Q: What does r2SCAN+rVV10 give for one Kr atom in a-La<sub>2</sub>Si<sub>2</sub>O<sub>7</sub> (at one cell's lowest site, centred 2.86 Å from the nearest atom of the undisturbed glass, closest contact Kr to O 3.01 Å, at rest) (remark: a learned potential made the glass)?
A: The krypton partial charge from Bader analysis is 0.01 e, the maximum atomic displacement of the glass is 0.35 angstrom and the host strain energy is 0.10 eV.